| Compound | Space group | Case | Theory | Result |
|---|---|---|---|---|
| monoclinic VWGe4 | C2/m | (100) plane strained biaxially by -2.4%, remaining dimensions unchanged | r²SCAN | near-Fermi-level density of states (DOS, window half-width ≈ 0.2 eV) 0.338 states/eV per atom; E(ε) − E(0) 24.21 meV per atom; avg. in-plane stress (+ = tension) -11.23 GPa |
| CuAu2AgIn2 | R3m | - | r2SCAN+rVV10 | near-Fermi-level density of states (DOS, window half-width ≈ 0.2 eV) 0.381 states/eV per atom |
| tetragonal Mn4FePtNi4 | P4mm | (001) plane strained biaxially by +1.6%, remaining dimensions unchanged | HISS | near-Fermi-level density of states (DOS, window half-width ≈ 0.2 eV) 0.204 states/eV per atom; spin polarization near the Fermi level 17.01 %; largest local spin magnetic moment μ_spin 4.217 μ_B; E(ε) − E(0) 5.317 meV per atom; avg. in-plane stress (+ = tension) 3.680 GPa |
| trigonal AuIn2SnBi | P3m1 | - | r2SCAN+rVV10 | near-Fermi-level density of states (DOS, window half-width ≈ 0.2 eV) 0.462 states/eV per atom |